Formula	Symmetry	Theory	Remark	Formation energy [eV/atom]	experiment
monoclinic In2GaAs3	#9	rSCAN	doubtful: it includes the strain energy of another functional's geometry	-0.40	-
TiSi2C3	P3m1	rev-vdW-DF2	-	0.43	-
orthorhombic Pd5NiGeSi2	#38	PET-OMat-S (machine-learned potential)	-	-0.59	-
Pb2SnCrS6	Amm2	PBEsol	-	-0.35	-
triclinic Na6PtV2F18	#1	PBE+U	-	-2.89	-
TaNbV2N4	Pm	LDA	doubtful: it includes the strain energy of another functional's geometry	-1.75	-
monoclinic Ru2Ir	#15	TPSS	doubtful: it includes the strain energy of another functional's geometry	-0.03	-
cubic La2ScInO6	#225	PBEsol	-	-2.87	-
trigonal TaV5C4Si2	#164	LAK	doubtful: it includes the strain energy of another functional's geometry	-0.49	-
NbSi5C6	P3m1	PBE	-	-0.12	-
Hf2GeSiO8	Pm	SCAN	doubtful: it includes the strain energy of another functional's geometry	-3.03	-
hexagonal ScNi6AsP3	#187	PBEsol	doubtful: it includes the strain energy of another functional's geometry	-0.68	-
tetragonal KLaZr2O6	#121	SevenNet-l3i5 (machine-learned potential)	-	-3.13	-
rock-salt NaCl	Fm-3m	optB88-vdW	doubtful: it includes the strain energy of another functional's geometry	-2.08	formation enthalpy = -411 kJ/mol (298 K, bomb calorimetry)
CaCrCl5	C2/c	PET-OMat-S (machine-learned potential)	-	-1.76	-
trigonal Ti3Nb3C4	#156	LDA	-	-0.60	-